DFT results

alpha-Al2O3, Au dopant on an Al site (Au_Al), net spin 0 μB at charge +2 and 1 μB at charge +1 by r2SCAN (remark: such energies were too low in their lab check) => classical (Franck-Condon) emission energy for radiative electron capture at charge +2 4.69 eV, vertical photoionisation energy for electron release from charge state +1 7.08 eV, Eem^vert (h⁺ capture, initial q = +1) 0.07 eV, vertical photoionization energy for hole emission from charge state +2 2.46 eV
monoclinic HfO2 (P21/c, #14), pair made of a Si dopant on a Hf site and a C dopant on an O site (Si_Hf–C_O), on the O site with 3 Hf neighbours at a mean 2.08 Å, net spin 1 μB at charge +3 and 0 μB at charge +2 by r2SCAN (remark: it has rearranged away from the named sites; such energies were too low in their lab check) => classical (Franck-Condon) emission energy for radiative electron capture at charge +3 1.38 eV, vertical photoionisation energy for electron release from charge state +2 4.07 eV
alpha-quartz SiO2, pair made of a Si monovacancy and a P dopant on a Si site (V_Si–P_Si), net spin 2 μB at charge +1 and 1 μB at charge 0 by HISS (remark: such values missed their lab check) => classical (Franck-Condon) emission energy for radiative electron capture at charge +1 1.21 eV, vertical photoionisation energy for electron release from charge state 0 8.41 eV, Eem^vert (h⁺ capture, initial q = 0) 0.56 eV, vertical photoionization energy for hole emission from charge state +1 7.77 eV
BN (F-43m), Mn on B's site, net spin 4 μB at charge 0 and 5 μB at charge -1 by r2SCAN (remark: such energies were too low in their lab check) => classical (Franck-Condon) emission energy for radiative electron capture at charge 0 1.88 eV, vertical photoionisation energy for electron release from charge state -1 2.92 eV, Eem^vert (h⁺ capture, initial q = -1) 2.08 eV, vertical photoionization energy for hole emission from charge state 0 3.12 eV
4H-SiC (P63mc, #186), pair made of F at an interstitial site and an Al dopant on a Si site (F_i–Al_Si), on the hexagonal site of Si, net spin 1 μB at charge -1 and 0 μB at charge -2 by HSE06 (remark: one charge is never the lowest (negative U); the pair isn't bound at some charges; such energies were too low in their lab check) => classical (Franck-Condon) emission energy for radiative electron capture at charge -1 0.94 eV, vertical photoionization energy for hole emission from charge state -1 2.20 eV
bixbyite In2O3 (Ia-3), N on O's site, net spin 1 μB at charge +2 and 0 μB at charge +1 by DD-r²SCAN (remark: one charge is never the lowest (negative U); the host also self-traps holes; such values missed their lab check) => Eem^vert (h⁺ capture, initial q = +1) 0.77 eV, vertical photoionization energy for hole emission from charge state +2 3.50 eV
A-La2O3, C dopant on an O site (C_O), net spin 2 μB at charge 0 and 1 μB at charge -1 by r2SCAN (remark: the host also self-traps holes; such energies were too low in their lab check) => Eem^vert (h⁺ capture, initial q = -1) 1.61 eV, vertical photoionization energy for hole emission from charge state 0 3.00 eV
β-Ga2O3, K dopant on a Ga site (K_Ga), on the Ga site with 6 O neighbours at a mean 2.00 Å, net spin 1 μB at charge +1 and 0 μB at charge 0 by DD-r²SCAN (remark: the same atoms are lower as another defect; such values missed their lab check) => classical (Franck-Condon) emission energy for radiative electron capture at charge +1 2.31 eV, vertical photoionisation energy for electron release from charge state 0 4.94 eV
rutile (TiO2), Mn dopant on a Ti site (Mn_Ti), net spin 3 μB at charge 0 and 4 μB at charge -1 by r2SCAN (remark: depends on the cell's size; such energies were too low in their lab check) => classical (Franck-Condon) emission energy for radiative electron capture at charge 0 0.11 eV, vertical photoionisation energy for electron release from charge state -1 1.64 eV
beta-Si3N4 (P63/m), O on N's site next to a vacancy of N, on the N site with 3 Si neighbours at a mean 1.73 Å and the N site with 3 Si neighbours at a mean 1.74 Å, net spin 0 μB at charge 0 and 1 μB at charge -1, in a metastable form at charge 0 by HISS (remark: such values missed their lab check) => classical (Franck-Condon) emission energy for radiative electron capture at charge 0 1.49 eV, vertical photoionisation energy for electron release from charge state -1 3.87 eV, Eem^vert (h⁺ capture, initial q = -1) 2.75 eV, vertical photoionization energy for hole emission from charge state 0 5.14 eV
hexagonal GaN, pair made of a Ga monovacancy and a Zn dopant on a Ga site (V_Ga–Zn_Ga), net spin 2 μB at charge 0 and 3 μB at charge -1, in a metastable form at charge 0 by HISS (remark: the same atoms are lower as another defect; may be a broken-symmetry spin state; the spin is unsure; such values missed their lab check) => classical (Franck-Condon) emission energy for radiative electron capture at charge 0 1.80 eV, vertical photoionisation energy for electron release from charge state -1 3.17 eV, Eem^vert (h⁺ capture, initial q = -1) 0.89 eV, vertical photoionization energy for hole emission from charge state 0 2.26 eV
cubic Y2O3 (Ia-3, #206), Y monovacancy (V_Y), on the Y site with 6 O neighbours at a mean 2.28 Å, net spin 1 μB at charge -2 and 0 μB at charge -3 by r2SCAN (remark: one charge is never the lowest (negative U); such energies were too low in their lab check) => classical (Franck-Condon) emission energy for radiative electron capture at charge -2 2.81 eV, vertical photoionisation energy for electron release from charge state -3 4.22 eV